DFT (r2SCAN) predicts that Ti3NbSn2 (Cmmm, No. 65) has an absorptive part of the interband relative permittivity at 3 eV of 16 and an absorptive part of the interband relative permittivity at 5 eV of 11.
hybrid DFT (HSE06) gives CsSc(SO4)2 (P-3m1, No. 164) a theoretical minimum vertical gap between the valence and conduction bands of 6.23 eV and a theoretical Eg^SOC of 6.20 eV.
DFT (r2SCAN) gives Zr2IrCu (P21/m, No. 11) a product of resistivity and electron mean free path along the least favourable axis of 23.8 ×10⁻¹⁶ Ω m².
r2SCAN+U+rVV10 gives vanadyl molybdate (P4/n, No. 85) a G of 36.6 GPa, an E of 83.0 GPa, a Poisson coefficient of 0.13, a theoretical density of 4.25 g/cm³, a bulk modulus (K) of 33.3 GPa and a universal elastic anisotropy index of 2.2.